Simulation summary

Crystal; Space group; Theory; Remark; Formation energy [eV per atom]
FeCoNi₃; Imm2; r2SCAN meta-GGA; -; -0.06
1T-PtSe₂; P3̄m1; rev-vdW-DF2; -; -0.38
CaZn2As2; P4/nmm; vdW-DF3-opt2; -; -0.42
K4Mg4As2BiSb; I4mm; DFT-LDA; doubtful: it includes the strain energy of another functional's geometry; -0.63